* chlorinated monoclinic HfO2(-111) bearing 2.3 terminal Cl/nm² and 6.9 μ-Cl/nm², recoil ejection of O from the surface, O atom 3.14 Å below the topmost atom, with 4 O-Hf bonds to the surface, 13.65 eV recoil along the outward surface normal, 1.31 nm² cell, 0 K, single trajectory: r²SCAN molecular dynamics increase in potential energy at t = 96.44 fs 10.84 eV